{"compound": "orthorhombic ZnS", "space_group": "#63", "method": "rev-vdW-DF2", "calculated band gap [eV]": 0.24, "expt.": "ZnS (phase not stated): band gap 3.6 eV (bulk)"}
{"compound": "orthorhombic AlGa₂In₂Sb₅", "space_group": "#20", "system": "(001) plane strained biaxially by +1%, remaining dimensions unchanged", "method": "SCAN0", "calculated band gap [eV]": 1.02}
{"compound": "AlTi4Mo5", "space_group": "P4/mmm", "method": "DFT-LDA", "remark": "doubtful", "density of states within about 0.2 eV of the Fermi level [states/eV per atom]": 1.211}
{"compound": "orthorhombic Ti₂Br₅Cl", "space_group": "#38", "system": "constrained to the Zr₂Br₅Cl lattice", "method": "HSE06+D3(BJ)", "largest spin moment on one atom [μB]": 0.872}
{"compound": "rhombohedral CClN", "space_group": "#160", "method": "RPA@r²SCAN", "formation energy [eV/atom]": 0.36}
{"compound": "monoclinic Sn₃TiS₆Se₂", "space_group": "#5", "system": "(100) in-plane biaxial strain of +1.6%", "method": "DFT (PBEsol)", "energy relative to the unstrained cell [meV/atom]": 1.831, "mean in-plane stress, positive in tension [GPa]": 0.826}
{"compound": "trigonal Al₄Fe₃Mn₂", "space_group": "#164", "method": "WC", "density of states within about 0.2 eV of the Fermi level [states/eV per atom]": 0.862, "spin polarisation near the Fermi level [%]": -25.57, "largest spin moment on one atom [μB]": 1.704}
{"compound": "CaFe2Si2", "space_group": "I4/mmm", "system": "-3% uniaxial strain along [001], other dimensions held", "method": "HSE06 hybrid DFT", "magnetic moment [μB/atom]": 0.45}
{"compound": "monoclinic C₇H₈Se", "space_group": "#4", "method": "rVV10", "mean distance from the Se site to its first shell of neighbours [Å]": 1.499}
{"compound": "AgAu6In2", "space_group": "C2/m", "method": "r2SCAN meta-GGA", "density of states within about 0.2 eV of the Fermi level [states/eV per atom]": 0.295}
{"compound": "MnGaAl2", "space_group": "I4/mmm", "method": "DFT (PBEsol)", "remark": "without LO-TO splitting", "highest zone-center phonon [cm-1]": 391}
{"compound": "ScMnSi", "space_group": "P4/nmm", "method": "HSE06 hybrid DFT", "magnetic moment [μB/atom]": 1.01}
{"compound": "MnPd8", "space_group": "I4/mmm", "method": "DFT (PBEsol)", "volume [Å³/atom]": 14.4}
{"compound": "tetragonal PdSr₂H₄", "space_group": "#139", "method": "SOGGA11", "electron effective mass [m_e]": 0.37}
{"compound": "La4Zn2Mg", "space_group": "R-3m", "system": "on the lattice of La4Zn2Al", "method": "r²SCAN+SOC", "density of states within about 0.2 eV of the Fermi level [states/eV per atom]": 1.060}
{"compound": "cubic Mo₄Cr₃AlNb₈", "space_group": "#221", "system": "constrained to the Nb₈Ta₃AlMo₄ lattice", "method": "r2SCAN meta-GGA", "reflectance at 589 nm [%]": 57.06, "refractive index at 589 nm": 4.171, "extinction coefficient at 589 nm": 3.480, "refractive index at 193 nm": 0.786, "extinction coefficient at 193 nm": 2.592}